Calculated properties

DD-PBE0 on HSE06 geometries gives substitutional palladium on the germanium site (PdGe) in tetragonal GeO2 (charge -1, spin 1/2, about C2h symmetry, nucleus: Pd with 6 O at 1.97 to 2.08 Å, part of the defect and with the most spin) (remark: transition-metal guests' couplings missed their lab check; the orbital term is left out, and may be large) an anisotropic hyperfine parameter b for ¹⁰⁵Pd (A∥ = a + 2b) of -41.8 MHz.
transition-state theory with Eckart tunneling on ωB97M-V//ωB97X-D3(BJ) predicts that the gas-phase ligand exchange Cu(acac)2 + Al(CH3)3 → Cu(acac)(CH3) + Al(acac)(CH3)2 (acac: acetylacetonate) (remark: not checked against measurements; overstated, as the saddle lies below the reactants) has a log10 k at 100 °C (high-pressure limit, k in cm³ molecule⁻¹ s⁻¹) of -15.5, a log10 k at 200 °C (high-pressure limit, k in cm³ molecule⁻¹ s⁻¹) of -15.6, a log10 k at 300 °C (high-pressure limit, k in cm³ molecule⁻¹ s⁻¹) of -15.5 and a log10 k at 400 °C (high-pressure limit, k in cm³ molecule⁻¹ s⁻¹) of -15.5.
PBEsol on HSE06 geometries predicts that Cl on C's site next to Ti on Si's site in 4H-SiC [P63mc] (4H polytype, charge -1, spin 1, on the quasi-cubic site of C and the quasi-cubic site of Si, about Cs symmetry, nucleus: Si with 4 C at 1.81 to 1.91 Å, 3.17 Å from the atom with the most spin, mean of 2 alike) has a spin density integrated over the atom's Voronoi cell of 0.014 electrons.
DD-PBE0 on HSE06 geometries predicts that the lanthanum–carbon complex (LaHf–CO) in HfO2 [#29] (charge 0, spin 1/2, on the O site with 4 Hf at a mean 2.18 Å, about C1 symmetry, nucleus: O with 4 Hf at 2.13 to 2.40 Å, 2.52 Å from the atom with the most spin) (remark: the electron may be partly the host's own) has a ¹⁷O isotropic hyperfine coupling constant of -22.3 MHz, an electron–nuclear dipolar coupling constant T for ¹⁷O (A∥ = A_iso + 2T) of -7.81 MHz, a nuclear quadrupole coupling constant of ¹⁷O of -1.04 MHz and a spin density integrated over the atom's Voronoi cell of 0.049 electrons.
r²SCAN+rVV10//rev-vdW-DF2 predicts that SiH3Cl adsorbed on Si-terminated IrSi(011) (axes b < a < c) precovered with 19.1 Ir per nm² (1.57 nm² cell) (remark: the same calculation in rev-vdW-DF2 missed its lab check on clean surfaces; it may split as it lands) has an adsorption energy (negative values indicate binding) of -0.76 eV.
rev-vdW-DF2 predicts that Pd/RuAl(110) (single adatom, bare surface) (remark: the same calculation in r2SCAN+rVV10 missed its lab check on metal adatoms) has an Ead, free-atom reference (negative for exothermic adsorption) of -3.962 eV.
RPBE//rev-vdW-DF2 gives CCHCHCO* → CHCHC* + CO* on Ir(100) an activation barrier relative to the adsorbed reactant of 0.77 eV.
LAK with a full core hole on r²SCAN geometries predicts that an O atom (neighbours Ga at 1.81 Å (which has 4 O), Ga at 2.00 Å (5 O), In at 2.19 Å (6 O)) in amorphous In-Ga oxide (In:Ga = 2:1) (defect-free, quenched sample 1, 1 eV broadening, energy scale calibrated to ZnO's measured peak) (remark: such values missed their lab check; a learned potential made the glass) has an onset energy of the oxygen K-edge NEXAFS spectrum at the 0.25 Mb level of 532.28 eV, a normalized first moment of the O K-edge XAS spectrum over 528–548 eV of 538.43 eV, an O K-edge XAS peak position (1st of 2 peaks) of 534.5 eV and an absorption peak position E_peak at the O K edge (peak 2 of 2) of 540.1 eV.
ωB97M-V//r²SCAN+rVV10 predicts that the etch step (*O)2Si(OH)2 + HF(g) + MeOH(g) → (*O)2SiF(OH) + CH3OH(g) + H2O(g) (HF replacing OH, with MeOH as the proton's relay) on α-quartz SiO2(0001) with 9.7 geminal silanols per nm² (1.44 nm² cell) (remark: not checked against measurements) has a co-adsorption energy of both molecules before reaction (negative if bound) of -0.98 eV, a reaction energy ΔE = E(separated products) − E(separated reactants) of 0.00 eV, a reaction energy from the separated reactants to the separated products, at the best site found of -0.09 eV, an E(adsorbed products) − E(separated reactants) of -0.91 eV and a total desorption energy of both gaseous products of 0.91 eV.
LDA on PBEsol geometries predicts that amorphous Ru60Ta15N25 (melt-quenched) (remark: its elements have begun to separate, so it may depend on the cell's size; a learned potential made the glass) has a D(EF) of 0.72 states/(eV atom).
LAK with a full core hole on r²SCAN geometries predicts that an O atom (neighbours Ga at 1.81 Å (which has 4 O), Zn at 1.92 Å (4 O), Zn at 1.97 Å (4 O); 2.63 Å from the defect) at an O vacancy (charge +2; the missing O was bonded to 2 Ga and 2 Zn; nearest metals Ga at 2.0 Å, Zn at 2.4 Å, Ga at 2.8 Å, Zn at 2.9 Å and Zn at 3.3 Å) in amorphous oxide with a metal composition of In:Ga:Zn = 1:4:1 (1 eV broadening, energy scale calibrated to ZnO's measured peak) (remark: such values missed their lab check; a learned potential made the glass) has an energy of the 5th of 6 peaks in the oxygen K-edge X-ray absorption spectrum of 542.5 eV and an energy of the 6th of 6 peaks in the oxygen K-edge X-ray absorption spectrum of 545.8 eV.
r²SCAN gives an interstitial platinum atom (Pt_i) in α-BeO a Bader charge on Pt for defect charge state q = -4 of -3.06 e.